Calculated properties

| Formula | Symmetry | Case | Theory | Remark | Mean C–N distance (defect C to 2 N neighbours) [Å] | Total spin magnetic moment [Bohr magnetons] |
|---|---|---|---|---|---|---|
| beta-Si3N4 | P63/m | interstitial C, charge +2, Cs symmetry | r2SCAN | the structure may be metastable in r2SCAN | 1.393 | 0 |